TiN(100), initially bare, with N swapped for 2 O at 2.8 nm⁻², recoil ejection of TiO3 from the surface, kick along the outward normal to the group TiO3 as a whole with ligands that it shared with its neighbours, which has 3 Ti-N and 8 O-Ti bonds to the surface and whose Ti lies 1.64 Å below the highest atom, 0.71 nm² cell at 0 K, one trajectory after a recoil of 19.26 eV by r2SCAN molecular dynamics → kinetic energy of the TiO3 centre-of-mass motion normal to the surface after 98.7 fs 1.81 eV, kinetic energy of the TiO3 centre-of-mass motion normal to the surface after 127.68 fs 1.22 eV, kinetic energy of the TiO3 centre-of-mass motion normal to the surface after 161.36 fs 1.09 eV